Q: What does DFT (r2SCAN) give for Cu self-diffusion along the coincidence interface of Cu(111) with Ta-terminated trigonal Ta2N(0001) (commensurate 13:9 interface supercell, rotated 13.9°, Ta$_2$N strained -1.2%/-1.2%) (remark: this method missed its lab check; an idealized interface)?
A: The Cu vacancy migration energy along [$\bar{1}$01] is 1.22 eV, the Cu vacancy migration energy along [1$\bar{2}$1] is 1.22 eV, the Cu self-interstitial E$_m$ ∥ [$\bar{1}$01] is 0.24 eV and the Cu self-interstitial E$_m$ ∥ [1$\bar{2}$1] is 0.24 eV.